compound & space group & theory & volume [Å³ per atom] \\
\hline
trigonal HfV$_8$Mo$_3$ & P3m1 & DFT (r2SCAN) & 15 \\
orthorhombic Ce$_2$U$_2$B$_3$C$_5$ & Pmm2 & DFT (r2SCAN) & 12 \\